Computed values

Q: What does r2SCAN+rVV10 with HSE06 band edges give for Te-site O in Sb₂Te₃ (C2/m) (4i, frac. coords. 0.36 0 0.5, growth conditions minimizing the defect's E_form) (remark: further charges may be stable)?
A: The E_form at the VBM (q = +2) is 0.88 eV, the E_form at the VBM (q = 0) is 0.71 eV and the E_form at the VBM (q = -2) is 1.71 eV.

Task: estimate the DFT (r2SCAN) result for the (101) surface plane of Pd₂DySi₂ (I4/mmm) (outermost layer Pd, subsurface Si).
Answer: work function φ 4.88 eV

Task: estimate the DFT (r2SCAN) result for the (010) surface plane of VAlO₄ (P-1) (outermost layer O, subsurface AlO (out of Al₂VO₂), V, O, O and O, from the bulk band edges).
Answer: EA 4.83 eV

Task: estimate the DFT (r2SCAN) result for the (010) surface plane of WNbB₃ (Cmcm) (outermost layer W, subsurface B).
Answer: surface energy per unit area 3.11 J/m^2